Simulation summary

1. amorphous Ga-Zn oxide (Ga:Zn = 5:1), O atom (bonded to 2 Ga and 1 Zn; 3.43 Å from the defect) at an O vacancy (charge +2; the missing O was bonded to 3 Ga; nearest metals Ga at 2.3 Å, Ga at 2.3 Å, Ga at 2.9 Å, Ga at 3.0 Å and Zn at 3.3 Å): r2SCAN (remark: such values missed their lab check; a learned potential made the glass; includes a lasting rearrangement of the glass) C_Q (e²qQ/h) of ¹⁷O 6.03 MHz, asymmetry parameter η of the electric field gradient tensor 0.39
2. interstitial N near the interface of HfO2/SiO2 on Si(001) (model 2), 0.3 Å into the amorphous SiO2 from interface 3, the second interface of SiO2 with HfO2, bonded to 1 Hf + 1 O + 1 Si at charge 0, bonded to 1 O + 2 Si at charge -1: r2SCAN (remark: one site in one model; one charge is only metastable; its depth differs with its charge; the same calculation in HSE06 missed its lab check) 0/-1 trap level above the silicon valence band edge -0.39 eV
3. argutite (GeO2), complex formed by As on the Ge site and As on the Ge site, charge +1, spin 1/2, about C2v symmetry, nucleus: As with 6 O at 1.81 to 1.87 Å, part of the defect, 2.95 Å from the atom with the most spin: PBEsol on HSE06 geometries (remark: this charge is never the stable one) ⁷⁵As nuclear quadrupole coupling constant 34.4 MHz, integrated spin magnetization in the atom's Voronoi volume 0.023 electrons
4. ferroelectric Pca2_1 ZrO2(001) film sandwiched between Mo(110) electrodes under short-circuit conditions, 8 cation planes thick, bcc Mo strained to fit the film, abrupt single-domain model, polarization counted from cubic fluorite, with 1/2 O added for each outermost cation at its top interface, polarized toward the top interface: r2SCAN+rVV10 (remark: not checked against measurements) zero-field surface-normal polarization of the local structure at mid-thickness (cubic fluorite taken as P = 0) 53.4 μC/cm2, mid-film electric displacement 53.4 μC/cm2, out-of-plane lattice strain in the center of the film relative to bulk under the same in-plane strain 0.0 %, mean out-of-plane polar cation–anion displacement δz in the bulk crystal 0.29 Å
5. amorphous SiO2 with a surface concentration of 1.4 free –OH sites/nm², etch step (*O)SiF3 + H2O(g) → *OH + SiF3(OH)(g) (H2O breaking the last Si-O back bond; once the site has reacted with 2 HF), at the Si atom initially coordinated to three F at 1.56, 1.57 and 1.58 Å and one O at 1.59 Å, breaking the 1.59 Å bond, 1.45 nm² supercell: transition-state theory on HSE06-D3(BJ)//r2SCAN+rVV10 (remark: r2SCAN+rVV10 missed its lab check on barriers; a higher saddle may lie on the way; one patch of a glass that a learned potential made; one site of one small amorphous model; the surface is metastable, as it has a lower form) common logarithm of the rate in s⁻¹ per empty site for crossing the barrier from the gas at 1 Torr and 25 °C -6.7, common logarithm of the rate in s⁻¹ per empty site for crossing the barrier from the gas at 1 Torr and 250 °C -3.2, common logarithm of the rate in s⁻¹ per empty site for crossing the barrier from the gas at 1 Torr and 600 °C -1.2, log₁₀[k(25 °C)/s⁻¹] for reaction from the adsorbed complex -2.6, log₁₀[k(250 °C)/s⁻¹] for reaction from the adsorbed complex 4.0, log₁₀[k(600 °C)/s⁻¹] for reaction from the adsorbed complex 7.5
6. amorphous Si52N56H16 (a model of Si-rich SiN:H at 13 at.% H concentration), reaction Si-H + HCl → Si-Cl + H2 of one molecule with one Si-H bond, typical Si–H bond of 1.49 Å, attacked Si: 1 H, 1 N, 2 Si, leaving H: 1 Si: r2SCAN+rVV10 (remark: this method missed its lab check on reaction energies; the glass is a bond-switching model) reaction energy E_rxn (w.r.t. the isolated molecule and bare glass, by-product outgassed, negative if downhill) -0.25 eV
7. Mg3CdTe4 (P-43m), interstitial Ag, an ordered alloy: HSE06 (remark: the guest may have taken a host atom's site) dNN(Ag–Te) at q = -1 2.70 Å
8. a-InZnO (In:Zn = 5:1), O atom (neighbours In at 2.08 Å (which has 4 O), In at 2.22 Å (6 O), In at 2.35 Å (6 O), In at 2.35 Å (6 O); 3.2 Å from the defect) at an O vacancy holding one H (charge 0; as H on metal; the missing O was bonded to 3 In; nearest metals In at 2.1 Å, In at 2.1 Å, In at 2.2 Å, In at 3.1 Å and Zn at 3.5 Å): LAK on r2SCAN geometries (remark: not checked against measurements; a learned potential made the glass; the structure isn't a minimum in HSE06; it may ionize in a larger cell; this form is never the stable one in HSE06) A_iso(¹⁷O) -43.9 MHz, ¹⁷O hyperfine principal value (smallest in magnitude) -32.3 MHz, principal ¹⁷O hyperfine coupling constant of intermediate magnitude -33.0 MHz, principal ¹⁷O hyperfine coupling constant of largest magnitude -66.5 MHz